Computed values

scission of surface-bound CHCCHCO into surface-bound CHCCH and CO on Rh(100) | harmonic transition-state theory on optB88-vdW//rev-vdW-DF2 (remark: the same calculation in rev-vdW-DF2 missed its lab check on barriers) | log10 of the forward rate constant in s⁻¹ at 200 °C 6.2 | log10 of the forward rate constant in s⁻¹ at 300 °C 7.4 | log10 of the forward rate constant in s⁻¹ at 400 °C 8.3 | log10(k_rev/s⁻¹) at 300 °C, per site at unit coverages 0.9 | log10 of the reaction probability per incident gas molecule at 300 °C 0.0
cleavage reaction N2H4(a) → 2 NH2(a) on the CH2CHCH2-covered Ir(211) facet (1.8 CH2CHCH2 per square nanometre), 1.09 nm² cell | harmonic transition-state theory on r2SCAN+rVV10//rev-vdW-DF2 (remark: the same calculation in rev-vdW-DF2 missed its lab check on clean surfaces' barriers) | log10 of the forward rate constant in s⁻¹ at 200 °C 10.3 | log10 of the forward rate constant in s⁻¹ at 300 °C 10.9 | log10 of the forward rate constant in s⁻¹ at 400 °C 11.3 | log10(k_rev/s⁻¹) at 300 °C, per site at unit coverages -12.4
CH2NH_ads → CH2N_ads + H_ads on aluminum-terminated NiAl(100) | harmonic transition-state theory on RPBE//rev-vdW-DF2 | log10 of the forward rate constant in s⁻¹ at 200 °C -4.3 | log10 of the forward rate constant in s⁻¹ at 300 °C -1.2 | log10 of the forward rate constant in s⁻¹ at 400 °C 1.0 | log10(k_rev/s⁻¹) at 300 °C, per site at unit coverages 0.8 | log10 of the reaction probability per incident gas molecule at 300 °C -0.8
the reaction CH3CH(CH3)OH* → CH3C(CH3)OH* + H* on Ru(0001) precovered with 1.3 dmbd per nm², 1.59 nm² cell, dmbd: 2,3-dimethylbutadiene | harmonic transition-state theory on optB88-vdW//rev-vdW-DF2 (remark: the same calculation in rev-vdW-DF2 missed its lab check on clean surfaces' barriers; may be too fast, as any rise to the separated fragments isn't counted) | log10 of the forward rate constant in s⁻¹ at 200 °C 5.5 | log10 of the forward rate constant in s⁻¹ at 300 °C 6.7 | log10 of the forward rate constant in s⁻¹ at 400 °C 7.6
surface reaction Mo(C6H6)(CO)3(ads) → Mo(CO)3(ads) + C6H6(ads) on CO-covered Mo(110) (9.1 CO per nm²), 1.75 nm² cell | harmonic transition-state theory on r2SCAN+rVV10//rev-vdW-DF2 (remark: the same calculation in rev-vdW-DF2 missed its lab check on clean surfaces' barriers; only an estimate, as no saddle converged; may be too fast, as any rise to the separated fragments isn't counted) | log10 of the forward rate constant in s⁻¹ at 200 °C -45.9 | log10 of the forward rate constant in s⁻¹ at 300 °C -35.7 | log10 of the forward rate constant in s⁻¹ at 400 °C -28.4 | log10 of the unblocked reaction probability per gas-surface encounter at 300 °C (no blocking by the layer) -10.4
Al(CH3CH(CH2)CH3)2 + RuCl4 → Al(CH3CH(CH2)CH3)2Cl + RuCl3 (all species adsorbed, RuAl(110), Al/Ru termination) | harmonic transition-state theory on RPBE//rev-vdW-DF2 | log10 of the site-normalized forward rate constant in s⁻¹ at unit coverages, 200 °C -0.4 | log10 of the site-normalized forward rate constant in s⁻¹ at unit coverages, 300 °C 1.8 | log10 of the site-normalized forward rate constant in s⁻¹ at unit coverages, 400 °C 3.3 | log10(k_rev/s⁻¹) at 300 °C, per site at unit coverages 4.9
elementary step AlBr2I* → AlBr2* + I* on D0₂₃-type ZrAl3(110) with Al termination | harmonic transition-state theory on r2SCAN+rVV10//rev-vdW-DF2 (remark: the same calculation in rev-vdW-DF2 missed its lab check on barriers; the saddle is mainly another motion than the bond's breaking) | log10 of the forward rate constant in s⁻¹ at 200 °C 11.7 | log10 of the forward rate constant in s⁻¹ at 300 °C 11.8 | log10 of the forward rate constant in s⁻¹ at 400 °C 11.9 | log10(k_rev/s⁻¹) at 300 °C, per site at unit coverages 10.3 | log10 of the reaction probability per incident gas molecule at 300 °C 0.0